Simulation summary

HfSiO4 (I41/amd, No. 141), carbon dopant on an oxygen site by r2SCAN with HSE06 band edges -> zero-phonon line (ZPL) for electron capture at q = 0 3.67 eV, relaxation energy for electron capture in charge state 0 1.09 eV, mean phonon energy of the q → q − 1 electron-capture transition with q = 0 71 meV, S (Huang–Rhys, lower bound) for e⁻ capture at q = 0 15.4, classical barrier for nonradiative electron capture in the 0 charge state 1.53 eV, spectral width of the emission at T = 300 K (e⁻ capture, initial q = 0) 0.70 eV
alpha-Ge, zinc interstitial by r2SCAN with HSE06 band edges (remark: an unsure finite-size correction; a lower state may be missing; this method missed its lab check on levels) -> zero-phonon line (ZPL) for electron capture at q = +1 0.39 eV, relaxation energy for electron capture in charge state +1 0.06 eV, spectral width of the emission at T = 300 K (e⁻ capture, initial q = +1) 0.13 eV
h-BN (P63/mmc, No. 194), calcium dopant on a boron site by DD-RSH-CAM (remark: this method missed its lab check on levels) -> zero-phonon line (ZPL) for electron capture at q = 0 3.73 eV, relaxation energy for electron capture in charge state 0 0.80 eV, mean phonon energy of the q → q − 1 electron-capture transition with q = 0 128 meV, classical barrier for nonradiative electron capture in the 0 charge state 2.69 eV, peak photon energy emitted if electron capture by the 0 charge state is radiative 2.93 eV, spectral width of the emission at T = 300 K (e⁻ capture, initial q = 0) 0.76 eV
rhombohedral BaTiO3 (R3m), interstitial H by DD-RSH-CAM (remark: a lower state may be missing; not checked against measurements) -> zero-phonon line (ZPL) for hole capture at q = 0 3.86 eV, E_rel (h⁺ capture at q = 0) 0.97 eV, mean phonon energy ħω for hole capture at q = 0 80 meV, lower-bound Huang-Rhys factor for capture of a hole by the defect with charge 0 12.1, classical barrier height Eb for nonradiative h⁺ capture at q = 0 2.16 eV, emission maximum assuming radiative hole capture by a center of charge 0 2.89 eV
trigonal YOF, titanium dopant on an yttrium site by DD-RSH-CAM (remark: this method missed its lab check on levels) -> zero-phonon line (ZPL) for hole capture at q = 0 4.97 eV, E_rel (h⁺ capture at q = 0) 1.97 eV, mean phonon energy ħω for hole capture at q = 0 65 meV, lower-bound Huang-Rhys factor for capture of a hole by the defect with charge 0 30.6, classical barrier height Eb for nonradiative h⁺ capture at q = 0 1.13 eV, emission maximum assuming radiative hole capture by a center of charge 0 2.99 eV
cristobalite-like GeSe2 (I-42d, No. 122), tantalum dopant on a germanium site by DD-RSH-CAM (remark: this method missed its lab check on levels) -> zero-phonon line (ZPL) for electron capture at q = +1 1.62 eV, relaxation energy for electron capture in charge state +1 0.18 eV, mean phonon energy of the q → q − 1 electron-capture transition with q = +1 29 meV, S (Huang–Rhys, lower bound) for e⁻ capture at q = +1 6.2, classical barrier for nonradiative electron capture in the +1 charge state 2.93 eV, peak photon energy emitted if electron capture by the +1 charge state is radiative 1.44 eV
3C-SiC, ruthenium dopant on a silicon site by DFT-HSE06 -> zero-phonon line (ZPL) for electron capture at q = +1 1.42 eV, relaxation energy for electron capture in charge state +1 0.24 eV, mean phonon energy of the q → q − 1 electron-capture transition with q = +1 91 meV, S (Huang–Rhys, lower bound) for e⁻ capture at q = +1 2.7, classical barrier for nonradiative electron capture in the +1 charge state 1.41 eV, peak photon energy emitted if electron capture by the +1 charge state is radiative 1.17 eV
alpha-Al2O3 (R-3c), C on Al's site by r2SCAN with HSE06 band edges (remark: this method missed its lab check on levels) -> zero-phonon line (ZPL) for hole capture at q = 0 4.51 eV, E_rel (h⁺ capture at q = 0) 1.90 eV, mean phonon energy ħω for hole capture at q = 0 85 meV, lower-bound Huang-Rhys factor for capture of a hole by the defect with charge 0 22.5, classical barrier height Eb for nonradiative h⁺ capture at q = 0 0.90 eV, 300 K emission peak width (FWHM) for capture of a VBM hole by the 0 charge state 0.98 eV
Si2CN4 (Aea2), B on Si's site by DFT-HSE06 (remark: not checked against measurements) -> zero-phonon line (ZPL) for electron capture at q = 0 4.53 eV, relaxation energy for electron capture in charge state 0 1.42 eV, mean phonon energy of the q → q − 1 electron-capture transition with q = 0 80 meV, classical barrier for nonradiative electron capture in the 0 charge state 1.69 eV, peak photon energy emitted if electron capture by the 0 charge state is radiative 3.11 eV, spectral width of the emission at T = 300 K (e⁻ capture, initial q = 0) 0.83 eV
cubic Y2O3 (Ia-3, No. 206), ruthenium dopant on an yttrium site, substitutional site 8a, coordination number 6 with O ligands, mean bond length at the site 2.28 Å by DD-RSH-CAM -> zero-phonon line (ZPL) for hole capture at q = 0 3.75 eV, E_rel (h⁺ capture at q = 0) 1.09 eV, mean phonon energy ħω for hole capture at q = 0 66 meV, lower-bound Huang-Rhys factor for capture of a hole by the defect with charge 0 16.4, classical barrier height Eb for nonradiative h⁺ capture at q = 0 1.63 eV, emission maximum assuming radiative hole capture by a center of charge 0 2.66 eV
ferroelectric orthorhombic HfO2, cerium dopant on a hafnium site by DD-RSH-CAM (remark: not checked against measurements) -> zero-phonon line (ZPL) for hole capture at q = -1 4.32 eV, E_rel (h⁺ capture at q = -1) 1.14 eV, mean phonon energy ħω for hole capture at q = -1 76 meV, lower-bound Huang-Rhys factor for capture of a hole by the defect with charge -1 15.1, classical barrier height Eb for nonradiative h⁺ capture at q = -1 2.20 eV, emission maximum assuming radiative hole capture by a center of charge -1 3.17 eV
wurtzite AlN, phosphorus dopant on a nitrogen site by DD-RSH-CAM -> zero-phonon line (ZPL) for electron capture at q = +1 4.91 eV, relaxation energy for electron capture in charge state +1 0.79 eV, mean phonon energy of the q → q − 1 electron-capture transition with q = +1 73 meV, S (Huang–Rhys, lower bound) for e⁻ capture at q = +1 10.9, classical barrier for nonradiative electron capture in the +1 charge state 5.36 eV, peak photon energy emitted if electron capture by the +1 charge state is radiative 4.12 eV
wurtzite ZnO (P63mc), Pd on Zn's site by DD-RSH-CAM -> zero-phonon line (ZPL) for hole capture at q = 0 2.07 eV, E_rel (h⁺ capture at q = 0) 0.89 eV, mean phonon energy ħω for hole capture at q = 0 55 meV, lower-bound Huang-Rhys factor for capture of a hole by the defect with charge 0 16.1, classical barrier height Eb for nonradiative h⁺ capture at q = 0 0.39 eV, emission maximum assuming radiative hole capture by a center of charge 0 1.18 eV
In3AlAs4 (P-43m, No. 215), phosphorus dopant on an indium site, ordered phase of the alloy by DD-RSH-CAM -> zero-phonon line (ZPL) for hole capture at q = +1 0.71 eV, E_rel (h⁺ capture at q = +1) 0.24 eV, mean phonon energy ħω for hole capture at q = +1 24 meV, lower-bound Huang-Rhys factor for capture of a hole by the defect with charge +1 10.0, classical barrier height Eb for nonradiative h⁺ capture at q = +1 0.23 eV, emission maximum assuming radiative hole capture by a center of charge +1 0.47 eV
ferroelectric LiNbO3 (R3c, No. 161), chlorine dopant on an oxygen site by DD-RSH-CAM (remark: this method missed its lab check on levels) -> zero-phonon line (ZPL) for hole capture at q = 0 5.15 eV, E_rel (h⁺ capture at q = 0) 1.10 eV, mean phonon energy ħω for hole capture at q = 0 85 meV, lower-bound Huang-Rhys factor for capture of a hole by the defect with charge 0 13.0, classical barrier height Eb for nonradiative h⁺ capture at q = 0 3.73 eV, emission maximum assuming radiative hole capture by a center of charge 0 4.05 eV
cubic BAs (F-43m, No. 216), carbon dopant on a boron site by DD-RSH-CAM (remark: this method missed its lab check on levels) -> zero-phonon line (ZPL) for hole capture at q = 0 1.47 eV, E_rel (h⁺ capture at q = 0) 0.08 eV, emission maximum assuming radiative hole capture by a center of charge 0 1.39 eV, 300 K emission peak width (FWHM) for capture of a VBM hole by the 0 charge state 0.15 eV
quartz (SiO2) (P3221, No. 154), carbon interstitial by r2SCAN with HSE06 band edges (remark: a lower state may be missing) -> zero-phonon line (ZPL) for electron capture at q = +2 4.89 eV, relaxation energy for electron capture in charge state +2 2.14 eV, mean phonon energy of the q → q − 1 electron-capture transition with q = +2 126 meV, classical barrier for nonradiative electron capture in the +2 charge state 0.89 eV, spectral width of the emission at T = 300 K (e⁻ capture, initial q = +2) 1.23 eV
zinc-blende ZnS (F-43m, No. 216), arsenic dopant on a sulfur site by DFT-HSE06 (remark: not checked against measurements) -> zero-phonon line (ZPL) for electron capture at q = 0 2.27 eV, relaxation energy for electron capture in charge state 0 0.51 eV, mean phonon energy of the q → q − 1 electron-capture transition with q = 0 29 meV, S (Huang–Rhys, lower bound) for e⁻ capture at q = 0 17.6, classical barrier for nonradiative electron capture in the 0 charge state 1.51 eV, peak photon energy emitted if electron capture by the 0 charge state is radiative 1.76 eV
α-TeO2, tantalum dopant on a tellurium site by r2SCAN with HSE06 band edges (remark: this method missed its lab check on levels) -> zero-phonon line (ZPL) for hole capture at q = -1 2.46 eV, E_rel (h⁺ capture at q = -1) 0.84 eV, mean phonon energy ħω for hole capture at q = -1 46 meV, lower-bound Huang-Rhys factor for capture of a hole by the defect with charge -1 18.2, classical barrier height Eb for nonradiative h⁺ capture at q = -1 0.79 eV, 300 K emission peak width (FWHM) for capture of a VBM hole by the -1 charge state 0.55 eV
ZrO2 (Pca21, No. 29), potassium interstitial by DFT-HSE06 (remark: a lower state may be missing; the carriers may be the host's own; this method missed its lab check on levels) -> zero-phonon line (ZPL) for hole capture at q = 0 4.50 eV, E_rel (h⁺ capture at q = 0) 1.17 eV, mean phonon energy ħω for hole capture at q = 0 60 meV, lower-bound Huang-Rhys factor for capture of a hole by the defect with charge 0 19.3, classical barrier height Eb for nonradiative h⁺ capture at q = 0 2.37 eV, emission maximum assuming radiative hole capture by a center of charge 0 3.33 eV
GaAl7N8 (Cm, No. 8), bismuth dopant on a gallium site, ordered phase of the alloy by DFT-HSE06 -> zero-phonon line (ZPL) for hole capture at q = 0 2.62 eV, E_rel (h⁺ capture at q = 0) 0.73 eV, mean phonon energy ħω for hole capture at q = 0 68 meV, lower-bound Huang-Rhys factor for capture of a hole by the defect with charge 0 10.9, classical barrier height Eb for nonradiative h⁺ capture at q = 0 1.22 eV, emission maximum assuming radiative hole capture by a center of charge 0 1.89 eV
B-Ta2O5, erbium dopant on a tantalum site by r2SCAN with HSE06 band edges + a polaron self-interaction correction (remark: a charge may not be stable) -> zero-phonon line (ZPL) for electron capture at q = -1 3.56 eV, relaxation energy for electron capture in charge state -1 1.32 eV, mean phonon energy of the q → q − 1 electron-capture transition with q = -1 52 meV, S (Huang–Rhys, lower bound) for e⁻ capture at q = -1 25.2, classical barrier for nonradiative electron capture in the -1 charge state 0.95 eV, spectral width of the emission at T = 300 K (e⁻ capture, initial q = -1) 0.71 eV
InAl7N8 (Cm, No. 8), silicon interstitial, ordered phase of the alloy by r2SCAN with HSE06 band edges (remark: a lower state may be missing; not converged with the cell's size) -> zero-phonon line (ZPL) for hole capture at q = -1 3.54 eV, E_rel (h⁺ capture at q = -1) 0.33 eV, mean phonon energy ħω for hole capture at q = -1 143 meV, classical barrier height Eb for nonradiative h⁺ capture at q = -1 7.79 eV, 300 K emission peak width (FWHM) for capture of a VBM hole by the -1 charge state 0.51 eV
Si2ON2 (Cmc21, No. 36), lithium dopant on a silicon site by DD-RSH-CAM -> zero-phonon line (ZPL) for electron capture at q = -2 4.01 eV, relaxation energy for electron capture in charge state -2 1.19 eV, mean phonon energy of the q → q − 1 electron-capture transition with q = -2 105 meV, S (Huang–Rhys, lower bound) for e⁻ capture at q = -2 11.3, classical barrier for nonradiative electron capture in the -2 charge state 1.68 eV, peak photon energy emitted if electron capture by the -2 charge state is radiative 2.83 eV